Simulation summary

formula & system & functional & result \\
\hline
first intermediate (INT1) of the AlCl2(H2O)-NHAl(OH)2(H2O) + HF2⁻ reaction in water (Al–N bond cleavage, cluster model of AlN) & 3 further explicit waters, etchant at 1 mol/L, a path on which the metal first binds the new group; at this point: with the bond whole and a new group other than water on the metal & B3LYP-D4/C-PCM & Al–N(leaving group) distance 2.015 Å; new Al–F bond length 1.799 Å; ∠(new bond, bond to LG) 93 degrees \\
product complex of the gas-phase ligand exchange Nb((CH3)3CN)(N(CH3)2)3 + AlH(CH3)2 → NbH((CH3)3CN)(N(CH3)2)2 + Al(N(CH3)2)(CH3)2 & singlet & ωB97X-D3(BJ) & r(Al–N) for the bond made in the reaction 1.93 Å; Mayer bond order of the Al–N bond formed in the reaction 0.59 \\
transition state of the gas-phase ligand exchange Sb(N(CH3)2)3 + Al(CH3)3 → Sb(N(CH3)2)2(CH3) + Al(N(CH3)2)(CH3)2 & singlet path & ωB97X-D3(BJ) & forming Al–N bond length 1.92 Å; Al–N Mayer bond order (forming bond) 0.61 \\
gas-phase reaction Al(CH3CH(CH3)O)(CH3)(NH2) + NH3 → Al(CH3CH(CH3)O)(NH2)2 + CH4 & - & ωB97X-D3(BJ) & Al-N distance (new bond, first product) 1.77 Å; Mayer bond order between the newly bonded Al and N atoms in the first product 1.20; Hirshfeld stockholder charge on the first product's aluminum atom 0.62 e; d(H–C) of the new bond in the second product 1.10 Å; Mayer bond index for the H-C bond formed in the second product 1.00 \\
transition state in the aqueous cleavage of the Al-N bond of Al(NH2)2(NH3)-NHAl(NH2)2(NH3) (a cluster model of AlN) by HCl & 3 further explicit waters, etchant at 1 mol/L, its parts already together, direct path with no adduct; at this point: Al-Cl forms and Al-N breaks & B3LYP-D4/C-PCM & Al–N(leaving group) distance 2.860 Å; absolute value of the imaginary frequency 200 cm^-1; forming Al–Cl bond distance 2.441 Å; entering group–reaction centre–leaving group angle 83 degrees \\